Simulation summary

HSE06 predicts that ordered Si0.5Ge0.5 (P-3m1, #164) (+4.5% biaxial strain in the (0001) plane) (remark: doubtful: the step to a band edge, which was taken from another method's bands, may not hold here) has a computed Eg of 0.0 eV. Experiment gives Si0.5Ge0.5 (alloy, amorphous) an optical gap of 1.45 eV (film, hydrogenated a-Si,Ge:H, about 50 at.% Ge, glow discharge, Tauc plot).